Computed values

When trigonal InGaAlSb<sub>3</sub> in P3m1 (uniaxial strain ∥ [1-100]: +0.75%) is calculated with DFT-PBEsol, the energy relative to the unstrained cell is 0.309 meV/atom and the uniaxial stress, positive in tension is 0.469 GPa.